Relaxed structures from a DFT study of N on C's site near the interface of SiO2 on the polar faces of 4H-SiC

They can include metastable forms and reference structures, such as a clean host or a free molecule. Learned potentials proposed many of the starting structures, and made any amorphous part.

A periodic cell (C181H16NO126Si240, charge -1), relaxed in HSE06:
564
Lattice="10.6704 11.089 0 -11.524 11.089 0 -0.8096 0.6209 25.9901" pbc="T T T"
C 4.054 4.633 0.508
C 3.629 15.726 0.509
C -7.935 7.629 0.634
C 3.164 7.627 0.635
C 0.967 5.304 0.735
C -4.945 6.867 0.711
C 6.15 6.864 0.712
C -2.826 9.035 0.716
C 8.269 9.033 0.713
C -3.564 12.14 0.746
C 7.535 12.138 0.742
C -6.59 12.721 0.659
C 4.506 12.725 0.657
C 0.539 16.392 0.733
C 1.884 2.384 0.775
C -1.085 3.056 0.804
C -1.913 6.074 0.812
C 0.181 8.295 0.816
C -5.795 9.821 0.792
C 5.301 9.82 0.794
C -8.783 10.565 0.773
C 2.315 10.565 0.773
C -0.676 11.207 0.782
C 10.421 11.205 0.782
C 1.456 13.474 0.772
C -1.515 14.145 0.803
C -4.496 14.983 0.792
C 6.604 14.984 0.786
C -2.343 17.159 0.818
C -0.248 19.382 0.816
Si 2.749 5.854 1.182
Si -7.898 13.988 1.245
Si 3.198 13.99 1.242
Si 2.321 16.945 1.178
Si -6.226 8.091 1.34
Si 4.871 8.089 1.343
Si -4.066 10.331 1.284
Si 7.03 10.33 1.284
Si -5.794 16.22 1.303
Si 5.307 16.222 1.299
Si 0.606 3.583 1.4
Si -2.361 4.326 1.398
Si -0.227 6.59 1.447
Si -3.246 7.326 1.358
Si 1.893 8.823 1.356
Si -1.117 9.504 1.391
Si -7.065 11.046 1.375
Si 4.032 11.047 1.374
Si -10.068 11.755 1.396
Si 1.03 11.755 1.395
Si -4.93 13.268 1.367
Si 6.169 13.269 1.359
Si 0.176 14.672 1.397
Si -2.792 15.413 1.405
Si -0.657 17.677 1.448
Si -3.675 18.413 1.36
Si 1.464 19.912 1.355
Si -1.547 20.592 1.39
Si -1.894 12.458 1.513
Si 9.204 12.458 1.511
C 2.751 5.848 3.132
C 2.322 16.939 3.126
C -3.222 7.326 3.237
C -6.222 8.079 3.221
C 4.876 8.077 3.224
C 1.906 8.811 3.24
C -4.064 10.319 3.199
C 7.033 10.317 3.198
C 4.034 11.042 3.248
C -4.931 13.246 3.248
C 6.168 13.246 3.24
C -7.903 13.992 3.17
C 3.193 13.993 3.165
C -5.8 16.205 3.203
C 5.3 16.208 3.196
C -3.651 18.413 3.241
C 1.476 19.9 3.239
C 0.62 3.615 3.273
C -2.361 4.365 3.266
C -0.22 6.578 3.297
C -1.097 9.527 3.269
C -7.063 11.041 3.251
C -10.056 11.762 3.271
C 1.041 11.762 3.27
C -1.923 12.482 3.344
C 9.176 12.481 3.341
C 0.19 14.703 3.271
C -2.791 15.451 3.273
C -0.651 17.666 3.297
C -1.527 20.615 3.268
Si 2.343 4.132 3.831
Si 4.447 6.347 3.834
Si -4.507 8.578 3.839
Si 6.589 8.577 3.844
Si 4.882 14.484 3.842
Si 1.912 15.222 3.822
Si 4.019 17.437 3.824
Si 0.211 1.901 3.929
Si -0.651 4.851 3.898
Si -3.66 5.602 3.856
Si 1.499 7.078 3.86
Si -1.515 7.81 3.895
Si -7.492 9.313 3.872
Si 3.607 9.313 3.874
Si 0.62 10.031 3.89
Si -2.371 10.756 3.908
Si 8.723 10.756 3.907
Si -5.354 11.524 3.871
Si 5.744 11.524 3.866
Si -8.34 12.274 3.866
Si 2.758 12.274 3.862
Si -0.216 12.99 3.93
Si -3.227 13.728 3.901
Si 7.873 13.73 3.891
Si -6.216 14.482 3.854
Si -1.081 15.938 3.9
Si -4.09 16.689 3.863
Si 1.068 18.167 3.856
Si -1.946 18.898 3.897
Si 0.189 21.12 3.888
C 2.347 4.134 5.738
C -3.653 5.605 5.742
C 4.455 6.351 5.735
C -4.507 8.574 5.735
C 6.588 8.573 5.74
C 4.887 14.48 5.736
C 1.914 15.226 5.726
C 4.026 17.442 5.724
C 1.065 18.171 5.747
C 0.203 1.905 5.798
C -0.649 4.859 5.771
C 1.499 7.082 5.752
C -1.509 7.815 5.773
C -7.491 9.312 5.762
C 3.61 9.312 5.764
C 0.626 10.036 5.78
C -2.371 10.761 5.784
C 8.722 10.761 5.783
C -5.353 11.513 5.759
C 5.745 11.514 5.753
C -8.339 12.27 5.764
C 2.759 12.271 5.759
C -0.223 12.992 5.8
C -3.226 13.727 5.777
C 7.876 13.731 5.763
C -6.21 14.477 5.751
C -1.082 15.945 5.774
C -4.083 16.691 5.752
C -1.942 18.903 5.775
C 0.193 21.126 5.778
Si 0.644 3.637 6.385
Si -2.364 4.371 6.369
Si 2.766 5.852 6.394
Si -0.21 6.588 6.377
Si -3.23 7.337 6.362
Si -6.212 8.076 6.37
Si 4.885 8.075 6.385
Si -9.19 8.806 6.392
Si 1.913 8.806 6.401
Si -1.081 9.538 6.406
Si -4.08 10.285 6.4
Si 7.013 10.284 6.402
Si -7.059 11.034 6.395
Si 4.039 11.034 6.394
Si -10.041 11.765 6.408
Si 1.061 11.763 6.41
Si -1.942 12.491 6.392
Si 9.153 12.492 6.386
Si -4.937 13.234 6.385
Si 6.166 13.238 6.366
Si -7.909 13.99 6.395
Si 3.185 13.996 6.375
Si 0.215 14.726 6.382
Si -2.797 15.457 6.38
Si -5.795 16.208 6.372
Si 5.304 16.211 6.354
Si 2.335 16.943 6.38
Si -0.644 17.675 6.375
Si -3.662 18.423 6.371
Si -1.515 20.627 6.404
C -2.357 4.371 8.24
C -5.367 5.128 8.23
C -0.201 6.595 8.247
C -3.23 7.346 8.231
C 6.168 13.234 8.235
C -0.638 17.68 8.247
C -3.664 18.43 8.242
C 0.65 3.637 8.258
C 2.765 5.851 8.288
C -6.208 8.076 8.261
C 4.887 8.074 8.277
C -9.19 8.808 8.278
C 1.918 8.807 8.287
C -1.076 9.545 8.284
C -4.077 10.289 8.287
C 7.012 10.288 8.29
C -7.059 11.03 8.287
C 4.041 11.037 8.284
C -10.043 11.768 8.293
C 1.062 11.767 8.295
C -1.941 12.488 8.259
C 9.153 12.489 8.253
C -4.939 13.223 8.264
C -7.906 13.983 8.29
C 3.185 13.998 8.259
C 0.222 14.728 8.255
C -2.791 15.455 8.253
C -5.796 16.21 8.251
C 2.333 16.946 8.272
C -1.514 20.633 8.284
Si -1.052 3.115 8.846
Si -1.925 6.129 8.819
Si -4.531 14.956 8.845
Si 6.574 14.965 8.819
Si -2.362 17.213 8.83
Si 1.06 5.355 8.919
Si -4.927 6.845 8.882
Si -7.906 7.579 8.914
Si 3.194 7.574 8.944
Si 0.213 8.314 8.917
Si -2.79 9.057 8.905
Si -5.783 9.794 8.923
Si 5.306 9.793 8.939
Si -8.763 10.532 8.918
Si 2.344 10.529 8.932
Si -11.76 11.275 8.909
Si -0.655 11.275 8.912
Si -3.642 12.016 8.92
Si 7.449 12.017 8.91
Si -6.637 12.749 8.945
Si 4.466 12.776 8.898
Si -9.611 13.498 8.929
Si 1.491 13.501 8.919
Si -1.479 14.204 8.852
Si -7.487 15.706 8.932
Si 3.611 15.715 8.905
Si 0.629 16.446 8.91
Si -5.362 17.931 8.91
Si -0.229 19.399 8.903
Si -3.23 20.143 8.909
C -1.041 3.099 10.701
C -1.923 6.137 10.659
C -1.463 14.19 10.708
C -4.538 14.942 10.691
C 6.571 14.965 10.662
C -2.362 17.217 10.675
C 1.056 5.345 10.819
C -4.923 6.848 10.773
C -7.901 7.584 10.815
C 3.196 7.563 10.843
C 0.218 8.311 10.799
C -2.787 9.057 10.794
C -5.779 9.794 10.823
C 5.296 9.798 10.847
C -8.766 10.533 10.803
C 2.353 10.532 10.824
C -11.765 11.281 10.796
C -0.653 11.283 10.798
C -3.632 12.018 10.825
C 7.451 12.022 10.814
C 4.472 12.801 10.778
C -9.612 13.502 10.83
C 1.493 13.51 10.819
C -7.482 15.7 10.834
C 3.618 15.726 10.805
C 0.63 16.442 10.815
C -5.364 17.931 10.8
C -0.234 19.393 10.79
C -3.234 20.142 10.799
C -6.636 12.742 10.868
Si -2.353 4.373 11.078
Si -2.788 15.449 11.095
Si -1.513 1.433 11.448
Si -5.317 5.112 11.373
Si -0.245 6.575 11.396
Si -3.203 7.311 11.379
Si -9.201 8.809 11.416
Si -1.063 9.549 11.4
Si -4.064 10.286 11.44
Si 7.008 10.287 11.439
Si 4.048 11.088 11.426
Si -10.053 11.77 11.408
Si 1.065 11.768 11.403
Si 6.186 13.286 11.417
Si -5.752 16.19 11.41
Si 2.342 16.949 11.446
Si -0.685 17.656 11.396
Si -3.65 18.393 11.398
Si -1.518 20.639 11.394
Si 0.605 3.627 11.457
Si 2.764 5.843 11.481
Si -6.189 8.072 11.458
Si 4.877 8.063 11.543
Si 1.93 8.793 11.496
Si -7.069 11.004 11.481
Si -1.92 12.52 11.457
Si -4.908 13.254 11.453
Si -7.918 13.992 11.505
Si 3.19 14.017 11.474
Si 0.187 14.716 11.453
C -2.348 4.353 12.798
C -2.778 15.426 12.817
N 4.121 11.381 13.14
C -5.271 5.104 13.25
C -0.286 6.526 13.276
C -3.186 7.279 13.269
C -9.224 8.805 13.287
C -1.058 9.566 13.265
C -4.061 10.28 13.325
C 6.969 10.289 13.325
C -10.052 11.764 13.264
C 1.101 11.754 13.252
C 6.217 13.31 13.341
C -5.702 16.143 13.29
C 2.36 16.968 13.347
C -0.711 17.624 13.293
C -3.628 18.361 13.287
C -1.527 20.653 13.26
C -1.524 1.453 13.422
C 0.559 3.616 13.405
C 2.774 5.824 13.378
C -6.172 8.065 13.397
C 1.895 8.749 13.354
C -7.072 10.978 13.403
C -1.91 12.539 13.435
C -4.884 13.247 13.38
C 3.162 14.053 13.437
C 0.151 14.716 13.402
C 4.901 8 13.451
C -7.935 13.992 13.458
Si -2.738 2.9 13.849
Si -0.898 4.804 13.828
Si -3.448 5.449 13.773
Si -1.482 7.815 13.826
Si -1.322 15.879 13.84
Si -3.887 16.521 13.795
Si -1.939 18.903 13.839
Si -6.537 6.309 13.909
Si 1.419 7.044 13.941
Si -4.421 8.528 13.95
Si -10.494 10.047 13.879
Si 0.673 10.018 13.884
Si -2.344 10.771 13.928
Si 8.692 10.78 13.921
Si 5.702 11.579 13.886
Si 2.794 12.258 13.895
Si -3.15 13.965 13.873
Si 4.933 14.526 13.933
Si 0.993 18.17 13.886
Si 0.215 1.868 13.99
Si 2.245 4.169 14.045
Si 4.539 6.269 13.958
Si 6.613 8.515 13.97
Si -7.541 9.217 14.024
Si -5.342 11.507 13.968
Si -8.364 12.228 13.96
Si -0.156 12.952 13.992
Si -6.163 14.475 13.959
Si 1.83 15.301 14.022
Si 3.536 9.138 14.506
C -2.376 4.416 15.113
C -2.791 15.491 15.131
H 0.836 18.24 15.334
H 1.11 6.91 15.366
O -6.304 6.166 15.54
O -1.547 7.933 15.458
O -10.434 10.203 15.525
O 0.709 10.211 15.525
O 8.71 10.511 15.549
O 5.53 11.657 15.489
O 2.59 12.145 15.526
O -1.981 19.038 15.469
O 4.747 6.019 15.587
O 6.987 8.545 15.594
O -4.094 8.555 15.581
O -7.768 8.935 15.642
O -2.35 10.504 15.56
O -5.449 11.493 15.588
O -8.578 12.104 15.59
O -5.994 14.614 15.595
O 5.094 14.731 15.567
O 1.567 15.58 15.641
O 0.416 1.64 15.652
O 1.989 4.374 15.673
O 0.064 12.737 15.652
O 3.027 8.098 15.753
Si -2.594 8.988 16.11
Si -3.047 20.087 16.111
H -2.397 4.452 16.197
Si -10.002 11.62 16.215
Si 1.19 11.619 16.183
H -2.803 15.528 16.216
Si -6.384 15.867 16.54
Si 4.757 16.003 16.502
H -0.726 1.718 17.088
Si -8.015 8.233 17.096
Si 5.691 11.791 17.074
H -1.098 12.829 17.071
Si 1.972 16.22 17.077
O 2.011 17.833 17.076
Si 2.337 4.854 17.182
Si -5.295 11.801 17.151
Si 2.886 7.903 17.322
O 6.972 12.744 17.322
O -4.056 12.818 17.33
O -7.67 15.438 17.43
O 3.451 15.657 17.389
O 2.26 6.422 17.52
O -4.831 5.265 17.645
O -2.33 8.909 17.678
O 5.878 10.301 17.7
O 4.406 12.531 17.739
O -5.313 16.26 17.682
O -2.776 20.033 17.679
O -6.557 8.156 17.774
O 1.333 11.424 17.782
O -9.873 11.474 17.819
O -6.622 12.525 17.754
O -1.122 1.48 17.935
O -5.04 10.374 17.891
O -1.479 12.643 17.939
O 4.361 8.056 17.975
O 1.903 8.914 18.129
O -9.007 9.081 18.053
O 1.437 4.132 18.314
O 1.075 15.682 18.313
O -2.433 3.711 18.448
Si -2.899 13.226 18.378
Si 8.13 13.172 18.356
O -2.824 14.851 18.513
Si -5.51 9.013 18.638
Si 5.489 9.008 18.604
O -2.134 6.423 18.683
O -2.607 17.556 18.713
Si -2.685 7.935 18.91
Si 1.462 10.249 18.919
Si -9.608 10.297 18.934
Si -3.171 19.068 18.907
O -4.297 8.018 19.019
O -4.783 19.134 18.956
Si 4.095 13.29 19.134
Si -5.208 5.006 19.238
Si -6.929 13.209 19.193
O 2.54 13.696 19.271
Si -5.683 16.053 19.278
Si -2.391 4.999 19.431
O 5.041 14.549 19.395
O -8.492 13.502 19.456
O -6.044 14.498 19.503
Si -2.859 16.147 19.485
Si 1.442 14.806 19.638
Si 1.858 3.468 19.732
H -6.238 5.912 19.738
O 0.04 10.097 19.665
H -6.745 16.938 19.748
O -0.348 21.086 19.659
O -3.321 12.527 19.776
O 7.716 12.51 19.774
O -6.225 9.432 20.013
O 4.957 9.589 20.004
O -3.851 5.168 20.111
O 2.534 10.56 20.118
O -4.332 16.295 20.137
O -2.017 8.545 20.235
O -8.554 10.609 20.152
O 0.085 14.107 20.174
O -2.518 19.69 20.237
O 0.529 2.772 20.34
O -6.442 12.114 20.264
O 4.482 12.249 20.296
O -1.261 4.741 20.55
Si -7.005 10.668 20.672
Si 4.06 10.741 20.659
O -1.774 15.923 20.656
Si -1.013 9.67 20.806
Si -1.452 20.764 20.794
O 2.358 4.553 20.864
O 1.995 15.746 20.868
Si -0.543 3.508 21.32
O -1.893 10.922 21.335
O 9.241 10.968 21.3
Si -2.853 12.227 21.283
Si 8.205 12.216 21.275
Si -0.955 14.676 21.288
O -1.968 13.514 21.74
O -1.652 2.442 21.774
O 1.053 6.65 21.757
O 0.621 17.778 21.766
O -0.219 8.986 22.045
O -0.696 20.082 22.056
Si 1.618 5.184 22.168
O -6.564 10.614 22.233
O 4.475 10.662 22.226
O -4.184 12.018 22.206
O 6.884 11.968 22.193
Si 1.219 16.325 22.172
O 0.355 4.19 22.507
O -0.023 15.297 22.481
Si 0.21 7.611 22.748
Si -0.24 18.718 22.761
Si -5.478 11.505 23.06
Si 5.589 11.499 23.065
O -1.117 6.784 23.218
O -1.554 17.873 23.226
O 2.519 5.429 23.495
O 2.101 16.57 23.508
O -6.328 12.629 23.821
O 4.785 12.645 23.841
O 1.166 7.902 24.029
O 0.716 19.019 24.04
O -2.273 4.469 24.135
O -2.699 15.552 24.129
O 3.705 14.791 24.244
O -6.031 6.003 24.321
O -7.17 8.193 24.286
O 3.935 8.204 24.287
O -4.428 8.255 24.304
O 6.142 10.639 24.305
O -4.925 10.663 24.312
O -1.78 13.123 24.344
O -7.365 14.785 24.255
O -6.47 17.094 24.315
O -4.849 19.333 24.306
O -1.33 2.044 24.35
O -8.722 10.127 24.352
O 2.363 10.119 24.351
O -2.384 10.377 24.365
O -11.104 11.25 24.356
O -0.006 11.261 24.354
O -8.907 12.686 24.391
O 2.195 12.679 24.387
O -2.829 21.483 24.359
Si -1.504 5.881 24.492
Si -1.937 16.964 24.496
Si -7.852 16.251 24.608
Si 3.249 16.262 24.613
Si -5.788 7.523 24.836
Si 5.31 7.52 24.836
Si -8.665 8.572 24.776
Si 2.436 8.566 24.775
Si -7.441 13.286 24.763
Si 3.652 13.293 24.763
Si -3.783 9.678 24.855
Si 7.304 9.678 24.851
Si -9.604 11.332 24.924
Si 1.493 11.33 24.923
Si -1.47 11.634 24.912
Si 9.627 11.636 24.912
Si -2.3 3.128 25.074
Si -2.737 14.215 25.073
O -0.098 5.67 25.314
O -0.528 16.757 25.313
O -2.535 6.778 25.371
O -4.092 13.244 25.36
O 7.023 13.233 25.356
O -2.971 17.853 25.377
H 0.992 3.014 25.672
H -0.649 8.872 25.712
H -6.634 10.456 25.691
H 4.462 10.451 25.692
H 0.563 14.102 25.669
H -5.277 15.589 25.688
H 5.825 15.592 25.682
H -1.077 19.959 25.712
